crystal & system & method & remark & result \\
\hline
Si0.5Ge0.5(100) slab with one Si-bound OH and one Ge-bound H per dimer, alternating between the two sides of the row & Xe atom (no bond to the surface) of reacted XeF2 (split into Xe (with no bond to the surface), F (on Ge) and F (on Si)), surface concentration Γ = 0.82 nm⁻² & r2SCAN ΔSCF on r2SCAN+rVV10 geometries & not checked against measurements; one random arrangement of the alloy; other products may be lower & Xe 3d5/2 BE shift from Xe with 2 bonded F neighbors in XeF2 vapor -4.27 eV; Xe 3d5/2 binding-energy shift excluding final-state relaxation, relative to Xe coordinated to 2 F in gaseous XeF2 -3.19 eV; final-state relaxation contribution to the Xe 3d5/2 chemical shift from xenon bonded to 2 fluorine atoms in the free XeF2 molecule -1.08 eV \\
hydroxylated m-HfO2(-111) with 2.3 terminal OH, 2.3 bridging OH and 2.3 H2O per nm² & Xe atom (no bond to the surface) of reacted XeF2 (split into Xe (with no bond to the surface) and 2 × F (on Hf)), surface concentration Γ = 0.76 nm⁻² & r2SCAN ΔSCF on r2SCAN+rVV10 geometries & not checked against measurements; other products may be lower & Xe 3d5/2 BE shift from Xe with 2 bonded F neighbors in XeF2 vapor -4.03 eV; Xe 3d5/2 binding-energy shift excluding final-state relaxation, relative to Xe coordinated to 2 F in gaseous XeF2 -2.95 eV; final-state relaxation contribution to the Xe 3d5/2 chemical shift from xenon bonded to 2 fluorine atoms in the free XeF2 molecule -1.08 eV \\
bare anatase TiO2(101) & Xe atom (no bond to the surface) of reacted XeF2 (split into Xe (with no bond to the surface) and 2 × F (on Ti)), coverage 0.86 per nm² & HSE06 ΔSCF on r2SCAN+rVV10 geometries & not checked against measurements; other products may be lower & Xe 3d5/2 BE shift from Xe with 2 bonded F neighbors in XeF2 vapor -5.06 eV \\